DFT results

## reactant-complex minimum on the gas-phase potential energy surface for HfI₄ + cyclo[NHSiH₂NHSiH₂] → Hf(NHSiH₂NHSiH₂I)I₃, singlet; second reactant: a molecular model of a silazane ring of two Si; surface modeled: silicon nitride
PBE0-D3(BJ)//ωB97X-D3(BJ) results
remark: not checked against measurements; a structure keeps a stray imaginary mode
relative enthalpy at 298 K (vs. separated reactants): -88.9 kJ mol⁻¹

## dehydrated amorphous SiO₂ with 1.4 free OH groups per nm² and strained, exposed Si atoms, reaction Ru(tmm)(CO)3 → Ru(tmm)(CO)2* + CO (Ru(tmm)(CO)3 = tricarbonyl(trimethylenemethane)ruthenium) at a full inhibitor layer of aniline (bound by aniline → C6H6N* + H*; 1.4 per nm²), 1.45 nm² cell, gas at 10 Pa
transition-state theory on optB88-vdW//r²SCAN+rVV10 results
remark: not checked against measurements; an unconfirmed saddle; one patch of a glass that a learned potential made; the slab has a lower form; with estimated vibrations
log10(net TOF / s⁻¹) at 150 °C, without competing reactions: -11.9
log10(net TOF / s⁻¹) at 250 °C, without competing reactions: -9.8
log10(net TOF / s⁻¹) at 350 °C, without competing reactions: -8.4

## hydroxylated anatase TiO₂(001) surface (4.7 terminal OH/nm²), surface O atom (bonded to Ti; accepting an H bond from N, accepting 2 H bonds from O; 0.2 Å below the adsorbate-free surface's top heavy atom) beside reacted BuNH2 (turned into C4H12N (with H from the slab, with no bond to the surface)), coverage 0.78 per nm²
r²SCAN on r²SCAN+rVV10 geometries results
remark: the real surface's full reconstruction is left out; other products may be lower
Bader charge on O in the ground state: -1.11 e
Bader charge of O with the core hole (hole charge included): -0.69 e

## gaseous InH(NEt2), name: (diethylamido)hydridoindium
ωB97M-V//ωB97X-D3(BJ) results
In 5p component of the MO hosting the attached electron after geometry relaxation of the anion: 44 %
In 5s component of the MO hosting the attached electron after geometry relaxation of the anion: 31 %
H 1s component of the MO hosting the attached electron after geometry relaxation of the anion: 17 %
excess-electron orbital RMS radius (optimised anion): 2.1 Å

## gas-phase dissociative ionization e⁻ + MoCp(OH) → MoCp + OH⁺ + 2 e⁻
CCSD(T)//ωB97X-D3(BJ) results
remark: not checked against measurements; some of this molecule's thresholds have a large triples correction
thermochemical onset at 0 K: 18.40 eV

## monoclinic HfO2 (P21/c), interstitial Hf, net spin 0 μB at charge 0 and 1 μB at charge -1
HSE06 results
acceptor ionization energy (0/1−): 5.20 eV
(0/1−) defect level below the bottom of the conduction band: 0.52 eV

## Ag at the Σ11 (113)[1-10] symmetric tilt grain boundary of fcc Cu, substituting on the most compressed Cu site, one solute atom per 0.85 nm²
r²SCAN results
remark: this method missed its lab check
segregation energy relative to a substitutional site in bulk Cu (negative = favorable segregation): 0.01 eV

## β-phase Si₃N₄(10-10) with mixed surface termination, 4.5 NH₂ plus 4.5 NH per nm², etch step (*N)2SiF2 + HF(g) + NH3(g) → (*N)SiF3 + *NH + NH3(g) (HF breaking the Si-N back bond, with NH3 as the proton's relay; once the site has reacted with 1 HF), 1.32 nm² cell
r²SCAN+rVV10 results
remark: not checked against measurements; other bonds change too
energy of the separated products relative to the separated reactants, at the most favourable site found: -1.26 eV

## the gas-phase dissociative ionization e⁻ + SeCl(SH) → Se(SH) + Cl⁺ + 2 e⁻
PBE0-D3(BJ)//ωB97X-D3(BJ) results
remark: not checked against measurements
thermochemical onset at 0 K: 15.39 eV

## post-reaction complex of the ligand exchange AlCl₃ + AlH₃ → AlHCl₂ + AlH₂Cl in the gas phase, singlet
ωB97M-V//ωB97X-D3(BJ) results
remark: not checked against measurements
relative enthalpy at 298 K (vs. separated reactants): -143.8 kJ mol⁻¹

## oxygen vacancy occupied by two hydrogen atoms in low-density amorphous InGaZnO₄ (5.24 g/cm³), mean over sites
HSE06 (relaxed in HSE06) results
remark: a learned potential made the glass; not checked against measurements
reaction energy per H atom for vacancy filling by H₂ gas (negative if favourable), vacancy charge 0 empty and 0 filled, EF at the conduction band minimum: 0.07 eV
reaction energy per H atom for vacancy filling by H₂ gas (negative if favourable), vacancy charge +2 empty and 0 filled, EF at the conduction band minimum: -0.21 eV

## molecular H₂ trapped interstitially in an amorphous In/Ga/Zn oxide, In:Ga:Zn = 2:1:2, mean over sites beside voids
HSE06 + transition-state theory with r²SCAN prefactors results
remark: a learned potential made the glass; not checked against measurements
lg of the lowest-barrier H₂ → metal–H + hydroxyl rate in s⁻¹, 0 charge state, 100 °C: 7.6
lg of the lowest-barrier H₂ → metal–H + hydroxyl rate in s⁻¹, 0 charge state, 250 °C: 8.9
lg of the lowest-barrier H₂ → metal–H + hydroxyl rate in s⁻¹, 0 charge state, 400 °C: 9.6

## Ir (No. 225), freestanding 1.16-nm-thick (100)-oriented thin film, 6 atomic layers, with 6.7 Cl atoms/nm² adsorbed in an ordered layer on the top face, 300 K, current along [011], by projection on atomic spheres
r²SCAN results
G_layer/G_total (ballistic, layer 6 from the top): 19.0 %

## S substituting for Al at the coincidence interface of Al-terminated θ-CuAl2(001) with two sheets of graphene, one solute atom per 1.08 nm², matched at 3:20 surface cells, rotated by 15°, graphene strained by 3.5% and -0.4%
r²SCAN+rVV10 results
remark: not checked against measurements; an idealized interface, with no sites tried inside the graphene
free surface segregation energy, bulk CuAl₂ substitutional site → CuAl₂ fracture surface (negative when surface-bound): -1.84 eV

## gas-phase reaction RuO4 + HOSiH2OSiH2OH → RuO3(OSiH2OSiH2OH)(OH), path: proton relay through the neighboring OH; second reactant: a molecular model of a pair of neighbouring silanols; surface modeled: silica
ωB97M-V//ωB97X-D3(BJ) results
remark: not checked against measurements; the direct proton transfer may be lower
enthalpy of activation at 298 K (singlet pathway, from separated reactants): 126.3 kJ mol⁻¹

## MoF₂* dissociation to MoF* + F* at the (110) surface of molybdenum
rev-vdW-DF2 results
remark: this method missed its lab check
ETS − EIS, with the adsorbed reactant as initial state: 0.93 eV

## interstitial H in amorphous In-Ga-Zn oxide (In:Ga:Zn = 5:1:3), charge -1, with H bonded to Zn at 1.70 Å, In at 1.89 Å, and 2.48 Å from the nearest O
r²SCAN results
remark: a learned potential made the glass; this method's wavenumbers just missed their lab check
highest hydrogen mode frequency, harmonic: 1432 cm^-1
net atomic charge of H from Bader analysis: -0.44 e

## a-In-Zn-O (cation ratio In:Zn = 1:3), In atom (neighbours O at 2.06, 2.08, 2.10, 2.19 and 2.27 Å; nearest metal Zn at 3.07 Å; 4.53 Å from the defect) at interstitial H (charge 0; as H on metal; nearest metals Zn at 1.7 Å, Zn at 2.1 Å, Zn at 2.8 Å, Zn at 3.0 Å and Zn at 3.1 Å)
LAK on r²SCAN geometries results
remark: a learned potential made the glass; the structure isn't a minimum in HSE06; the isotropic part lacks core polarization; this form is never the stable one in HSE06
¹¹⁵In isotropic hyperfine coupling constant: -27.7 MHz
¹¹⁵In hyperfine coupling tensor principal component (smallest in magnitude): -26.2 MHz
intermediate-magnitude principal value of the ¹¹⁵In hyperfine tensor: -28.4 MHz
¹¹⁵In HFCC (largest-magnitude principal component): -28.5 MHz

## isolated slab with 6 metal-atom layers built from bulk non-polar Pbcn ZrO₂ in the (100) orientation, indexed on a 5.0 × 5.6 × 5.2 Å cell, at +3% biaxial strain, bare
PBEsol on r²SCAN+rVV10 geometries results
remark: not checked against measurements; the Pbcn crystal isn't quite a minimum
surface energy per unit area (mean of both faces, relative to the equally strained crystal): 1.6 J/m2
energy relative to the unstrained bulk monoclinic (P21/c) phase: 693.1 meV per cation
magnitude of the vacuum potential step across the slab: 0.00 eV

## InGaZnO₄:Ti (R3m) at a doping concentration of 7.7×10²⁰ cm⁻³ (6.25% of Ga replaced), crystal with Ga and Zn in separate layers, periodic array of neutral dopants, at the undoped r2SCAN lattice, site symmetry 3m
r²SCAN results
remark: not checked against measurements
average distance from Ti to its nearest neighbors: 1.905 Å
minimum nearest-neighbor bond length d_min of Ti: 1.866 Å
longest Ti nearest-neighbor bond length: 1.977 Å
Ti off-center displacement: 0.01 Å
⟨dNN⟩ of the replaced atom in the pure host: 1.932 Å

## the reaction Al(CH3)3F* → Al(CH3)2F* + CH3* on Ru(0001)
harmonic transition-state theory on rev-vdW-DF2 results
remark: this method missed its lab check on barriers; a bond is so stretched that an adsorbate may be little more than its pieces; a pose with a barely broken bond is lower; a reactant or product has no intact minimum
log10 kf(200 °C) in s⁻¹: 11.8
log10 kf(300 °C) in s⁻¹: 11.9
log10 kf(400 °C) in s⁻¹: 11.9

## stack of α-In2Se3 (fourfold side down), α-In2Se3 (fourfold side down) and α-In2Se3 (fourfold side up) (bottom to top) in AbBcA CbBaC AcBbA stacking, sites lettered from the bottom, anions in capitals
HSE06 on r²SCAN+rVV10 geometries results
remark: not checked against measurements
VBM with respect to the top-side vacuum level (at 0.30 of the way from Γ to M): -5.504 eV
layer 1 contribution to the VBM (layers counted from the bottom): 0.00 %
layer 2 contribution to the VBM (layers counted from the bottom): 50 %
layer 3 contribution to the VBM (layers counted from the bottom): 50 %
Γ-point CB edge position vs. top vacuum level: -5.351 eV
layer 1 contribution to the CBM (layers counted from the bottom): 93 %

## reaction Ni(dmap)2(g) + 3 SiH2I2(g) → NiSi2(s) + CH3N(CH3)CH2C(CH3)O(g) + CH3CHCH2(g) + CH3NCH2(g) + SiI2(g) + H2(g) + H2O(g) + 4 HI(g), dmap: 1-dimethylamino-2-propoxide
ωB97M(2) with measured sublimation enthalpies and rev-vdW-DF2's formation energy of the solid results
remark: the same calculation in ωB97M-V missed its lab check
ΔHr at 298 K: 4.76 eV

## neutral Cr atom interacting with a neutral Br atom in vacuum, lowest electronic state found, spin-unrestricted
scalar-relativistic r²SCAN results
S² expectation value at an internuclear distance of 2 Å: 8.78

## amorphous Al2O3 with 7.2 OH per nm², reaction [C4H9O3P]H* + MoO2Cl2 → [C4H9O3P]MoOCl2(OH)* at a full inhibitor layer of butylphosphonic acid (bound by BuPO3H2 + OH* → PC4H10O3* + H2O; 5.4 per nm²), 1.11 nm² cell, gas at 10 Pa
transition-state theory on rev-vdW-DF2//r²SCAN+rVV10 results
remark: not checked against measurements; an unconfirmed saddle; one patch of a glass that a learned potential made; the product can fall back, so it assumes a further step that takes 1 s; the reference layer relaxed to a lower form; the slab has a lower form; with estimated vibrations
log10(net TOF / s⁻¹) at 250 °C, without competing reactions: -15.7
log10(net TOF / s⁻¹) at 400 °C, without competing reactions: -15.2
log10(net TOF / s⁻¹) at 550 °C, without competing reactions: -14.8

## otherwise H-terminated Si(110), band of the bend of SiH bonded to Ge and two Si (2 modes per cell) at the reacting site before the step Cl* + H* → HCl(g) (at two bonded surface atoms (Si-Cl and Ge-H)), 1.3 nm² cell
PBEsol results
intensity-weighted mean harmonic frequency: 591 cm^-1

## neutral Ne atom interacting with a neutral Xe atom in vacuum, lowest electronic state found, relative to the separate atoms
scalar-relativistic r²SCAN results
remark: this method missed its lab check on noble gases' repulsion below 80 eV
interatomic potential at 1.1 Å: 62.46 eV
interatomic potential at 1.2 Å: 42.25 eV
interatomic potential at 1.3 Å: 29.64 eV
interatomic potential at 1.4 Å: 21.43 eV
interatomic potential at 1.5 Å: 15.78 eV
interatomic potential at 1.6 Å: 11.70 eV

## bilayer of MoSSe (S-Mo-Se from the bottom) on MoSe2 sliding from AbA BaB to AbA CbC stacking, sites lettered from the bottom, anions in capitals, strained to a common lattice
rev-vdW-DF2 results
remark: not checked against measurements
a-axis lattice constant: 3.259 Å
change in the electrostatic potential step (top vacuum minus bottom vacuum): -21.4 mV
switchable vertical polarization in 2D (half the absolute difference in areal dipole density between the two states): 0.095 pC/m

## bare Rh(111), reaction N2H4 → NH2* + NH2* (dissociative adsorption), 0.99 nm² cell
RPBE//r²SCAN+rVV10 results
remark: r2SCAN+rVV10 missed its lab check on barriers; its electronic state is in doubt; r2SCAN+rVV10's magnetism here may be an artefact
barrier height referenced to the adsorbed state: 0.34 eV
TS energy vs. separated reactants: -0.24 eV
Ea,rev: 1.54 eV

## CrB-type NiB, (001) top surface, current in that plane and perpendicular to [100], single crystal with fully diffuse surfaces
r²SCAN + a Boltzmann size-effect model results
remark: not checked against measurements; its bulk resistivity comes from a calculation that missed its lab check
line resistivity at 295 K (5 nm CD, aspect ratio 1): 36.9 micro-ohm cm
line resistivity at 295 K (10 nm CD, aspect ratio 1): 22.7 micro-ohm cm
line resistivity at 295 K (20 nm CD, aspect ratio 1): 15.7 micro-ohm cm

## gas-phase reaction Cr(nacnac)3 → Cr(nacnac)2 + nacnac, nacnac: N,N'-dimethyl-2,4-pentanediiminato
PBE0-D3(BJ) results
length of the Cr-N bond to the dissociating ligand before dissociation: 2.119 Å
summed Wiberg-Mayer bond order to the departing ligand: 0.79
total Bader charge of the departing ligand in the reactant complex: -0.61 e
electronic dissociation energy to frozen fragments: 463 kJ mol⁻¹

## In at the metal/ceramic-type coincidence boundary joining Cu(111) to the Si-terminated (111) face of 3C-SiC, one solute atom per 0.72 nm², matched at 13:9 surface cells, rotated by 13.9°, SiC strained by -1.4% and -1.4%
r²SCAN results
remark: not checked against measurements; an idealized interface, with no sites tried inside the SiC; the conductor would break within itself first; includes a transfer of charge that parted faces wouldn't have
ΔE_seg^s, bulk Cu substitutional site → SiC fracture surface (negative if segregation is favored): -1.63 eV